Calculated properties

Within PBEsol, hcp Zn (P63/mmc) (started as Cmcm) is found to have a density of states within about 0.2 eV of the Fermi level of 0.180 states/eV per atom, a mean Fermi velocity of 14.67 10⁵ m/s, a Drude plasma energy (mean over directions) of 9.251 eV, a Drude plasma energy (in the basal plane) of 8.541 eV, a Drude plasma energy (along c) of 10.53 eV and a resistivity times mean free path, ρλ (mean over directions) of 9.084 10⁻¹⁶ Ω m². In experiments on it, the plasma energy is 10 eV and the plasma energy is 10.01 eV.

NbMoAl (Imma) was studied in r2SCAN, where its density of states within about 0.2 eV of the Fermi level equals 0.672 states/eV per atom, its Drude plasma energy (mean over directions) equals 3.494 eV and its resistivity times mean free path, ρλ (mean over directions) equals 15.59 10⁻¹⁶ Ω m².